With ωB97M-V/SMD//B3LYP-D4, we obtain for the aqueous cleavage of the Si-O bond of Si(OH)3-OSO2OH (a cluster model of SiO2 in sulfuric acid) by H2PO4⁻ (3 additional explicit H₂O, etchant at 1 mol L⁻¹, associative reaction path) (remark: this method missed its lab check) a ΔE_elec of the reactant complex vs. separated reactants of -126.7 kJ mol⁻¹, an electronic energy of the first saddle point (Si–O bond formation) measured from the separated reactants of -100.8 kJ mol⁻¹, an electronic energy of INT (adduct) relative to infinitely separated reactants of -119.6 kJ mol⁻¹, an electronic energy of the second transition state (Si–O bond breaking) with respect to the isolated reactants of -112.4 kJ mol⁻¹ and an E_el(product complex) − E_el(separated reactants) of -145.5 kJ mol⁻¹.